Calculated properties

rev-vdW-DF2 run on Al(CH₃)F(ads) on RuAl(110) with Al/Ru termination (remark: some starts fell apart, so it may be short-lived) finished: shortest bond from adsorbate Al to surface Ru = 2.45 Å, shortest bond from adsorbate Al to surface Al = 2.89 Å, shortest bond from adsorbate C to surface Ru = 2.37 Å, Al-C bond length within the adsorbate = 2.15 Å, C-H bond length within the adsorbate = 1.10 Å, Al-F bond length within the adsorbate = 1.67 Å
rev-vdW-DF2 run on AlH₃(N(CH₃)₃)(ads) on Ru(0001) at a preadsorbed Cl coverage of 5.9 nm⁻², slab area 1.02 × 10⁻¹⁴ cm² per cell finished: shortest bond from adsorbate Al to surface Ru = 2.47 Å, shortest bond from adsorbate H to surface Ru = 1.70 Å, Al-N bond length within the adsorbate = 1.99 Å, C-N bond length within the adsorbate = 1.49 Å, longest Al-H bond length within the adsorbate = 1.87 Å